First-principles data

Task: estimate the PBEsol result for Ir₇Ni [Fm-3m] (uniaxial strain ε = +1.5% along [110]).
Answer: D_calc 21.03 g/cm3, average nearest-neighbor distance ⟨d_NN⟩ 2.686 Å, d_min(Ni–first shell) 2.686 Å, longest Ni–X distance (X = first-shell neighbor) 2.730 Å and average Poisson strain -0.365 %

Task: estimate the MEAM (force field) result for CoPd [R-3m] (at 12 GPa).
Answer: atomic volume 12.6 Å^3/atom